{"compound": "unsupported 2-cation-layer (001) slab cleaved from ferroelectric o-HfO2 (Pca21)", "system": "polar axis [001], H2O-covered surfaces (2 H2O/26 Å² each)", "method": "LDA on r²SCAN+rVV10 geometries", "remark": "the same calculation in r2SCAN+rVV10 missed its lab check; includes the effect of the field from its faces' net charge; it may have no barrier to the lower form; rough, as the bare film leaves this phase; only metastable", "energy of adsorption on the initially bare film, per H2O (negative when energetically favoured) [eV]": -1.738}
{"compound": "amorphous Ga-Zn-O with Ga:Zn = 2:1", "system": "Zn atom (bonded to 3 O and 1 H; to 4 O without the defect; 1.92 Å from the defect) at an O vacancy holding one H (charge +1; as H on metal; the missing O was bonded to 2 Ga and 1 Zn; nearest metals Ga at 1.9 Å, Zn at 2.0 Å, Ga at 2.5 Å, Ga at 2.5 Å and Zn at 3.5 Å)", "method": "r2SCAN", "remark": "not checked against measurements; a learned potential made the glass; includes a lasting rearrangement of the glass; without the cell's charged background, about 0.2 eV higher per unit of positive charge; with the core hole its sign may differ", "initial-state Zn 1s core-level binding energy shift relative to the Zn average in the defect-free film [eV]": 0.20, "initial-state ΔBE(Zn 1s) vs. the same atom without the defect [eV]": 0.79}
{"compound": "amorphous In-Ga-Zn oxide (In:Ga:Zn = 2:3:1)", "system": "O atom (bonded to 1 In and 2 Ga; 2.55 Å from the defect) at interstitial H (charge -1; as a hydroxyl; nearest metals Ga at 2.1 Å, Ga at 2.3 Å, In at 2.4 Å, Zn at 2.7 Å and Zn at 3.2 Å)", "method": "LAK on r²SCAN geometries", "remark": "such values missed their lab check; a learned potential made the glass; the structure isn't a minimum in HSE06; metals trap two of the electrons, and in HSE06 such forms are almost never as stable as charge +1", "¹⁷O quadrupole coupling C_Q (eQV_zz/h) [MHz]": 5.73}
{"compound": "third transition state in the aqueous cleavage of the Si-Si bond of Si(OH)3-SiH2PH2 (a cluster model of phosphorus-doped silicon) by HF", "system": "3 further explicit waters, etchant at 1 mol/L, associative path; at this point: H transfer", "method": "B3LYP-D4/C-PCM", "Si–Si distance to the leaving group [Å]": 4.014, "imaginary frequency (absolute value) [cm-1]": 452}